[derived from G0W0 with the Bethe-Salpeter equation (from r2SCAN)] ZrNBr (R-3m): computed absolute offset of the optical energy gap from 4.4 eV = 2.18 eV
[derived from G0W0 with the Bethe-Salpeter equation (from r2SCAN)] GeK₂MgS₄ (#121): computed absolute offset of the optical energy gap from 4.4 eV = 0.22 eV
[derived from G0W0 with the Bethe-Salpeter equation (from r2SCAN)] LaH2Br (R-3m): computed absolute offset of the optical energy gap from 4.4 eV = 0.69 eV
[derived from G0W0 with the Bethe-Salpeter equation (from r2SCAN)] α-ZrNCl (Pmmn): computed absolute offset of the optical energy gap from 4.4 eV = 1.60 eV
[derived from G0W0 with the Bethe-Salpeter equation (from r2SCAN)] BaMgPH (P4/nmm): computed absolute offset of the optical energy gap from 4.4 eV = 1.89 eV
[derived from G0W0 with the Bethe-Salpeter equation (from r2SCAN)] BBr₂H₄Y (#15): computed absolute offset of the optical energy gap from 4.4 eV = 0.73 eV
[derived from G0W0 with the Bethe-Salpeter equation (from r2SCAN)] MgHSCl (P63mc): computed absolute offset of the optical energy gap from 4.4 eV = 1.27 eV